Simulation summary

- germanium dangling bond back-bonded to three germanium atoms near the interface of GeO2 with Ge(001), 0.9 Å into the Ge from interface 1, total charge 0, reaction: Ge-H + NH3 → Ge-NH2 + H2: HISS (remark: one path at one site in one model; an end point may not be fully relaxed; not checked against measurements) ΔE = E_final − E_initial 0.20 eV
- GaN(0001) with 3 F per 4 outermost Ga atoms, reaction GaBr2* + F* + SiBr4(g) → GaBr3* + SiFBr3(g) at a top Ga atom (originally bonded to 3 N and 3 F), cell area 1.40 nm²: RPBE//r²SCAN+rVV10 (remark: not checked against measurements; a state may be metastable; the polar slab has an unscreened field) reaction energy of the ligand's uptake -0.73 eV
- a-In–Ga–Zn–O with cation ratio In:Ga:Zn = 5:1:6, O atom (bonded to 1 In and 3 Zn; 2.96 Å from the defect) at an O vacancy holding one H (charge +1; as H on metal; the missing O was bonded to 1 In and 2 Zn; nearest metals Zn at 1.9 Å, Zn at 2.0 Å, In at 2.3 Å, Zn at 2.8 Å and Zn at 3.1 Å): r2SCAN meta-GGA (remark: not checked against measurements; a learned potential made the glass; includes a lasting rearrangement of the glass; without the cell's charged background, about 0.2 eV higher per unit of positive charge; with the core hole its sign may differ) initial-state O 1s binding energy relative to the average for oxygen in the defect-free film 0.23 eV, initial-state O 1s core-level shift (CLS) from the same atom's binding energy in the pristine structure 0.11 eV
- m-hafnium oxide, substitutional sulfur on the oxygen site adjacent to substitutional titanium on the hafnium site, charge +1, spin 1/2, on the O site with 3 Hf at a mean 2.08 Å, about C1 symmetry, nucleus: Hf with 6 O at 2.07 to 2.19 Å and 1 S at 2.49 Å, 2.49 Å from the atom with the most spin: HSE06 hybrid DFT (remark: this charge is never the stable one; the isotropic part lacks core polarization) ¹⁷⁷Hf isotropic hyperfine parameter a_iso -11.8 MHz, ¹⁷⁷Hf dipolar HFC A_dip (A∥ = A_iso + 2A_dip) -0.70 MHz